- L10 GaTi (P4/mmm), at 3 GPa: DFT (PBEsol) average DOS within approximately ±0.2 eV of the Fermi level 0.715 states/eV per atom, Fermi-surface average of vF 4.183 10⁵ m/s
- Ni6BSi2 (P-62m), sheared by +0.75% between the [1-100] and [11-20] axes: AM05 average DOS within approximately ±0.2 eV of the Fermi level 0.446 states/eV per atom
- NiCo2Si6 (I4/mmm), +2% (001) biaxial strain: DFT (PBEsol) average DOS within approximately ±0.2 eV of the Fermi level 0.248 states/eV per atom, strain energy per atom 7.127 meV/atom, mean in-plane normal stress in the tension-positive convention 4.591 GPa
- AgZrTeSe (R3m), at 6 GPa: BLYP average DOS within approximately ±0.2 eV of the Fermi level 0.571 states/eV per atom, Fermi-surface average of vF 4.154 10⁵ m/s
- SnSi4Ge5 (R3m), +2% biaxial strain in the (11-20) plane, other dimensions held: DFT (PBE) (remark: doubtful: the k-mesh, or the interpolation on it, may be too coarse) average DOS within approximately ±0.2 eV of the Fermi level 0.064 states/eV per atom
- InSb (Immm), -1.5% biaxial strain in the (100) plane, other dimensions held: DFT (PBEsol) average DOS within approximately ±0.2 eV of the Fermi level 0.392 states/eV per atom, Fermi-surface average of vF 12.74 10⁵ m/s, strain energy per atom 6.459 meV/atom, mean in-plane normal stress in the tension-positive convention -2.119 GPa
- BiCo (P63/mmc): DFT (r2SCAN) average DOS within approximately ±0.2 eV of the Fermi level 0.763 states/eV per atom, Fermi-surface average of vF 4.719 10⁵ m/s
- SnNiAu2 (C2/m), at 0.5 GPa: DFT (PBEsol) average DOS within approximately ±0.2 eV of the Fermi level 0.633 states/eV per atom, Fermi-surface average of vF 5.158 10⁵ m/s
- 1T-titanium(IV) selenide (P-3m1), -1.6% (0001) biaxial strain: rev-vdW-DF2 average DOS within approximately ±0.2 eV of the Fermi level 0.322 states/eV per atom, Fermi-surface average of vF 4.124 10⁵ m/s, strain energy per atom 4.894 meV/atom, mean in-plane normal stress in the tension-positive convention -2.101 GPa
- Mg7Li (P-6m2), +1% (0001) biaxial strain: AM05 average DOS within approximately ±0.2 eV of the Fermi level 0.384 states/eV per atom, strain energy per atom 1.132 meV/atom, mean in-plane normal stress in the tension-positive convention 0.840 GPa
- Ni3PtGe4 (R3): DFT (PBE) average DOS within approximately ±0.2 eV of the Fermi level 0.399 states/eV per atom
- Mo2TaB6 (P6/mmm): DFT-LDA average DOS within approximately ±0.2 eV of the Fermi level 0.486 states/eV per atom
- Ag3Au3GaSb (R3m): DFT (PBEsol) average DOS within approximately ±0.2 eV of the Fermi level 0.254 states/eV per atom
- rutile vanadium(IV) oxide, -1.5% [001] uniaxial strain: PBE+U average DOS within approximately ±0.2 eV of the Fermi level 0.552 states/eV per atom, spin polarization near EF 100 %, maximum local spin moment 1.165 Bohr magnetons
- PtNi3Si4 (R3), +0.8% uniaxial strain along [0001]: DFT-LDA average DOS within approximately ±0.2 eV of the Fermi level 0.376 states/eV per atom
- Sn2GePb2 (Imm2): DFT (r2SCAN) average DOS within approximately ±0.2 eV of the Fermi level 0.179 states/eV per atom
- SnTaS4, nanosheet: DFT (r2SCAN) average DOS within approximately ±0.2 eV of the Fermi level 0.404 states/eV per atom
- NbTaO4 (Cmmm): r2SCAN+rVV10 average DOS within approximately ±0.2 eV of the Fermi level 0.435 states/eV per atom
- TiNbO4 (P-4m2): DFT (PBE) average DOS within approximately ±0.2 eV of the Fermi level 0.688 states/eV per atom, spin polarization near EF 88.55 %, maximum local spin moment 0.372 Bohr magnetons
- NbZr2N3 (P-3m1), +1% (0001) biaxial strain: DFT-LDA average DOS within approximately ±0.2 eV of the Fermi level 0.372 states/eV per atom
- TiIrSi2 (P4/mmm): BLYP average DOS within approximately ±0.2 eV of the Fermi level 0.551 states/eV per atom, Fermi-surface average of vF 4.315 10⁵ m/s
- Sn2Cu3Ag3 (R-3m): DFT (PBE) average DOS within approximately ±0.2 eV of the Fermi level 0.246 states/eV per atom
- Ti4Mo2CN (P-3m1), at 4 GPa: DFT (PBE) average DOS within approximately ±0.2 eV of the Fermi level 0.886 states/eV per atom
- WVS3Se (P3m1): SCAN average DOS within approximately ±0.2 eV of the Fermi level 0.182 states/eV per atom, spin polarization near EF -55.65 %, maximum local spin moment 0.977 Bohr magnetons
- VCrS4 (P-6m2): PBE+D3(BJ) average DOS within approximately ±0.2 eV of the Fermi level 0.375 states/eV per atom, spin polarization near EF -20.43 %, maximum local spin moment 0.545 Bohr magnetons
- TaBaO3 (Pm-3m): LDA+SOC average DOS within approximately ±0.2 eV of the Fermi level 0.233 states/eV per atom
- AlPbGeH (P3m1): DFT (PBEsol) average DOS within approximately ±0.2 eV of the Fermi level 0.118 states/eV per atom
- TaVS5 (Pm): DFT-LDA average DOS within approximately ±0.2 eV of the Fermi level 0.487 states/eV per atom
- Pt3IrGe2Si2 (Pm): DFT (PBEsol) average DOS within approximately ±0.2 eV of the Fermi level 0.249 states/eV per atom
- IrVSi2 (Pmc21), lattice fixed to that of TiIrSi2: DFT-LDA average DOS within approximately ±0.2 eV of the Fermi level 0.607 states/eV per atom
- Pd2HfTe4Se2 (P3m1), +0.8% (0001) biaxial strain: rSCAN average DOS within approximately ±0.2 eV of the Fermi level 0.443 states/eV per atom
- Zn2SeTe (P-6m2), lattice fixed to that of Mn2SeTe: DFT (PBE) average DOS within approximately ±0.2 eV of the Fermi level 0.213 states/eV per atom, Fermi-surface average of vF 4.713 10⁵ m/s